First-principles data

With HISS, we obtain for the V_Pt^{0} defect (site 2 of 4) in tetragonal Hf2Pt9Ga in P4/mmm (24-atom supercell) an electronic density of states near the Fermi level (within about 0.4 eV) of 0.284 states/eV per atom. Calculations on B2 RuAl in Pm-3m with MS2 yield an electronic density of states near the Fermi level (within about 0.4 eV) of 0.750 states/eV per atom. With SCAN+rVV10, we obtain for trigonal Ag2Cu2Al in P3m1 an electronic density of states near the Fermi level (within about 0.4 eV) of 0.262 states/eV per atom. Calculations on a neutral Sr vacancy (13-fold site) in Sr4ZnIn in P4/mmm (24-atom cell) with HSE06 yield an electronic density of states near the Fermi level (within about 0.4 eV) of 0.745 states/eV per atom.